Calculated properties

α-quartz silicon(IV) oxide (P3$_2$21, no. 154), Mg$_{\mathrm{Si}}$–H$_{\mathrm{i}}$ pair, overall spin moment 0 μB when the defect charge is +1, 1 μB when it is 0, metastable arrangement when it is +1 / HISS (remark: it has rearranged away from the named sites; this method missed its lab check) / transition level above valence band (+1/0) 2.12 eV / transition level below conduction band (+1/0) 6.85 eV
CHOH* → CH* + OH* on the Si-terminated C49-TiSi$_2$(021) surface (a < c < b) / optB88-vdW//rev-vdW-DF2 (remark: the same calculation in rev-vdW-DF2 missed its lab check) / activation barrier from the adsorbed reactant 0.68 eV
bare m-HfO$_2$($\bar{1}$11) surface, F atom (in C5HF6O2; bonded to C; F-C 1.33 Å; one of 2 alike) of reacted hexafluoroacetylacetone (enol) (split into C5HF6O2 (on Hf) and H (on O)), adsorbate coverage of 0.76 per nm² / PBEsol ΔSCF on r2SCAN+rVV10 geometries (remark: its lab check passed, but had no case like this; other products may be lower) / core-level F 1s binding energy (from the vacuum level of the adsorbate-free surface, calibrated to one measured line) 693.96 eV
gaseous NbBr3⁻, anion of: niobium tribromide / ωB97M-V//ωB97X-D3(BJ) / ground-state spin multiplicity 4
diamond cubic elemental silicon (Fd$\bar{3}$m, no. 227), C$_{\mathrm{Si}}$–S$_{\mathrm{Si}}$ pair, charge 0, C3v symmetry, local vibrational mode: the only one, 2-fold degenerate / HSE06 at r2SCAN's lattice / harmonic wavenumber (64-site cell, one k-point) 812 cm-1
corundum (aluminum(III) oxide), point defect N$_{\mathrm{i}}$, charge +2, spin 1/2, about C1 symmetry, nucleus: Al with 6 O at 1.79 to 2.13 Å, 2.91 Å from the atom with the most spin / HSE06 (remark: a lower, rearranged state exists; the isotropic part lacks core polarization) / isotropic ²⁷Al hyperfine coupling a 13.3 MHz / axial ²⁷Al hyperfine coupling b (A∥ = a + 2b) 1.82 MHz
amorphous ternary oxide containing gallium and zinc in a mole ratio of 1 to 1, Zn atom (neighbours O at 1.92, 1.95, 2.01 and 2.07 Å; nearest metal Zn at 2.73 Å; 4.29 Å from the defect) at interstitial H (charge 0; as H on metal; nearest metals Zn at 1.7 Å, Zn at 1.8 Å, Ga at 3.2 Å, Ga at 3.3 Å and Ga at 3.3 Å) / LAK on r2SCAN geometries (remark: a learned potential made the glass; the structure isn't a minimum in HSE06; the isotropic part lacks core polarization; this form is never the stable one in HSE06) / isotropic ⁶⁷Zn hyperfine coupling -7.6 MHz / principal ⁶⁷Zn hyperfine value (smallest in size) -6.8 MHz / principal ⁶⁷Zn hyperfine value (middle in size) -7.3 MHz / principal ⁶⁷Zn hyperfine value (largest in size) -8.8 MHz
polar orthorhombic (Pca21) Hf0.5Zr0.5O2 with Mg on 3.12% of the cation sites and compensating vacancies on 1.56% of the O sites, (001) film at -1% biaxial strain, one quasi-random Zr16Hf15MgO63 cell, uniform polarization reversal through the tetragonal structure / r2SCAN+rVV10 / volume per cation site (at the transition state) 33.02 Å³ / computed band gap (at the transition state) 4.5 eV
*CH$_3$CH(CH$_3$)OH → *CH$_3$CH(CH$_3$)O + *H on the N/Ti-terminated TiN(100) facet / rev-vdW-DF2 / O-H distance in the transition state (breaking bond) 1.30 Å / magnitude of the transition state's imaginary frequency (rigid slab) 995 cm-1 / net Bader charge on the adsorbate in the transition state -0.17 e / zero-point correction to the forward barrier -0.16 eV
H-terminated Si$_{0.75}$Ge$_{0.25}$(001)-(2×1), pseudomorphically strained to Si (−1.0%), reaction Si2H6(g) + H* → SiH3* + SiH4(g) (exchange with a surface group; the molecule's Si atom gives one of its own H atoms to the leaving group, and takes the surface's) at a surface Si atom, 2.36 nm² surface cell / r2SCAN+rVV10 (remark: not checked against measurements; one random arrangement of the alloy) / activation barrier (from the adsorbed state) 1.87 eV / transition-state energy (relative to the separated reactants) 1.52 eV / reverse barrier (from the adsorbed products) 1.96 eV / overall barrier (largest rise from any state to a later one, desorption included) 1.87 eV
the Σ3 (111)[1-10] symmetric tilt grain boundary in fcc Rh / r²SCAN (remark: not checked against measurements) / work of separation 4.39 J/m²
indium monophosphide (F$\bar{4}$3m, no. 216), (111) equi-biaxial tensile straining with free Poisson relaxation perpendicular to the plane / PBEsol / mean in-plane true stress (at 0.8% biaxial strain) 1.08 GPa / mean in-plane true stress (at 2% biaxial strain) 2.60 GPa / mean in-plane true stress (at 4% biaxial strain) 4.84 GPa / mean in-plane true stress (at 6% biaxial strain) 6.74 GPa / mean in-plane true stress (at 8% biaxial strain) 8.26 GPa / mean in-plane true stress (at 10% biaxial strain) 9.45 GPa
the (307)[010] symmetric tilt grain boundary in C11b MoSi2 / LAK + Landauer transport (remark: the same calculation in r2SCAN missed its lab check on pure metals' clean boundaries; sensitive to the cell, as the crystal has few channels) / specific resistance 11.6 fΩ m² / mean electron reflection probability 58.4 % / Landauer conductance per area 0.05025 ×10¹⁵ S/m²
gas-phase reaction e + WF$_5$Cl → WF$_5$ + Cl⁺ + 2e / r2SCAN-D4//ωB97X-D3(BJ) (remark: not checked against measurements) / thermochemical threshold energy at 0 K 16.69 eV
InGaZnO$_4$ in the amorphous phase, O atom (bonded to 3 In and 1 Ga; 3.13 Å from the defect) at interstitial H (charge -1; as H on metal; nearest metals Zn at 1.7 Å, Ga at 1.7 Å, Ga at 3.1 Å, In at 3.4 Å and In at 3.4 Å) / HSE06 on r2SCAN geometries (remark: such values missed their lab check; a learned potential made the glass; usually not the lowest form at this charge; includes a lasting rearrangement of the glass; the sign means little, as η is near 1) / quadrupole coupling C_Q of ¹⁷O 3.81 MHz
yttrium monosilicide (Cmcm, no. 63), point defect Y$_{\mathrm{Si}}$ / RPBE + dilute-defect thermodynamics with r2SCAN vibrations (remark: not checked against measurements) / log10 of the equilibrium concentration per lattice site at 400 °C (stoichiometric crystal) -31.6 / log10 of the equilibrium concentration per lattice site at 400 °C (0.2 at.% excess Si) -45.8 / log10 of the equilibrium concentration per lattice site at 400 °C (0.2 at.% excess Y) -8.9
aluminium (Fm$\bar{3}$m, no. 225), Sb on Al's site at the top of the slip by 1/6[11-2] on (111) / RPBE on r2SCAN geometries (remark: not checked against measurements) / segregation energy (on the site nearest the fault plane, negative if bound) -0.183 eV
polar Pca2₁ ZrO$_2$ containing Ca on 3.12% of cation sites together with compensating O-site vacancies on 1.56% of O sites, (111) thin film under -3% epitaxial strain, equal biaxial, one Zr$_{31}$CaO$_{63}$ SQS supercell, single-domain, Cartesian 1 along the longest lattice vector of the polar cell, 3 along +P with fluorite as the zero of polarization / PBEsol (remark: not checked against measurements) / piezoelectric constant d33,f of a clamped film (along its normal) -6.86 pm/V
otherwise H-covered Ge(110), band of the Ge-H stretch of GeH bonded to three Ge (2 modes per cell) at the reacting site after the step SiH3CH3(g) → SiH2CH3* + H* (at two bonded surface atoms (bare Ge and bare Ge)), 1.4 nm² cell / rev-vdW-DF2 (remark: the product may have lower forms) / mean length of the stretching bonds 1.561 Å
amorphous ternary oxide containing indium and zinc in a mole ratio of 1 to 3, O atom (neighbours Zn at 1.97 Å (which has 4 O), Zn at 1.99 Å (4 O), Zn at 2.00 Å (4 O), Zn at 2.06 Å (4 O); 2.39 Å from the defect) at interstitial H (charge 0; as H on metal; nearest metals Zn at 1.7 Å, Zn at 2.0 Å, Zn at 2.0 Å, Zn at 2.7 Å and Zn at 3.1 Å) / HSE06 on r2SCAN geometries (remark: a learned potential made the glass; the structure isn't a minimum in HSE06; this form is never the stable one in HSE06) / net s spin on the atom (in its PAW sphere) 0.005 electrons / net p spin on the atom (in its PAW sphere) 0.075 electrons
monolayer NbOCl$_2$ in the NbOI$_2$ structure, at -2% strain along the halogen-bridged axis with the other axis held, relaxed from a polar start / r²SCAN (remark: not checked against measurements) / lattice constant along the metal-oxygen chain axis 3.881 Å / lattice constant along the halogen-bridged axis 6.578 Å / thickness between its outer atomic planes 3.92 Å / metal dimerization (long minus short metal-metal distance across the halogen bridges) 0.775 Å / in-plane 2D polarization 162 pC/m / effective charge of a metal atom over its polar displacement 9.7 e
Li$_2$In (Cmcm, no. 63), geometry optimized at the r²SCAN level, axis convention c < a < b / PBEsol / mean Fermi velocity 8.86 ×10⁵ m/s
Ir(111) with a terrace F coverage of 1.0 nm⁻², etch step *IrF2 + *F → IrF3(g) (the Ir is an adatom, and takes F from the terrace), 1.02 nm² surface cell / r2SCAN+rVV10 (remark: not checked against measurements; a structure isn't fully relaxed; the open-shell product is less sure) / reaction energy (to the separated products) 3.83 eV / desorption energy of the gaseous product 4.32 eV
gaseous BiCl2⁻, triplet, anion of: bismuth dichloride / ωB97X-D3(BJ) / zero-point energy 0.032 eV
attack of HF$_2$⁻(aq) that breaks the Y–O bond of Y(OH)$_2$(H$_2$O)-OSi(OH)$_3$ (a cluster representing yttrium silicate), pathway with the entering group first bound to the metal, at 1 M etchant with 3 more explicit waters / ωB97M-V/C-PCM//B3LYP-D4 (remark: this method missed its lab check; the metal has fewer neighbors than in many solids, so may react far more easily than its film; the metal may hold too few waters; ωB97M-V's barriers on metals are below measured ones; forms with a further bridge, which can be much lower, were left out) / Gibbs energy barrier at 25 °C (largest rise from the reactants or any minimum reached first) 62.6 kJ/mol / log10 of the Eyring rate per bond in s⁻¹ (25 °C, 1 mol/L of etchant) 1.8
oxygen vacancy near the a-HfO$_2$/a-InGaZn$_4$O$_7$ interface, 1.0 Å into the amorphous HfO2 from interface 1, total charge 0, reaction: the O vacancy + H2 → 2 H on its cations / RPBE (remark: one path at one site in one model; not checked against measurements) / energy of the initial state relative to the neutral site alone and H2 in the gas 0.87 eV / energy of the transition state relative to the neutral site alone and H2 in the gas 0.99 eV / energy of the final state relative to the neutral site alone and H2 in the gas -0.34 eV
Cu$_2$SnTe$_3$ (Imm2, no. 44), relaxed using the r2SCAN functional, a the shortest axis and b the longest / PBEsol (remark: without dispersion, so weakly bound layers or chains may lie too far apart; it has a gap, or nearly one, in some functional, so may be no metal) / mean Fermi velocity 4.00 ×10⁵ m/s
Sb-doped SiGe (F-43m, 6.25% of Si sites substituted, 1.5×10²¹ cm⁻³), ordered alloy, neutral dopants in a periodic supercell, undoped r2SCAN lattice parameters, without SOC / TASK on r2SCAN geometries (remark: not checked against measurements; the sampled k-points may miss some valleys) / Fermi level above the conduction band edge 0.363 eV
gas-phase reaction CF3I → CF2I + F / r2SCAN-D4//PBE0-D3(BJ) / bond dissociation enthalpy at 298 K 484.0 kJ/mol
β-Si3N4(0001) with 6.0 NH2 and 6.0 NH per nm², O atom (in C9H21O3Ti; bonded to C and Ti; one of 3 alike) of the adsorbed product of the step N-H* + Ti(OiPr)4 → N-Ti(OiPr)3* + iPrOH, coverage 0.67 per nm² / r2SCAN+rVV10 (remark: the product may have lower forms) / bond length O-C 1.41 Å / bond length O-Ti 1.80 Å / height above the adsorbate-free surface's top heavy atom 2.9 Å
Mn substituting for Ru at the Σ3 (111)[1-10] symmetric tilt grain boundary in CsCl-type RuAl, 3.24 solute atoms per nm² / PBEsol / magnetic moment of the Mn solute 2.39 μB
cleavage of the MoOBr–O bond in gas-phase MoO$_2$Br / ωB97M-V//ωB97X-D3(BJ) (remark: not checked against measurements) / bond dissociation energy at 0 K 6.04 eV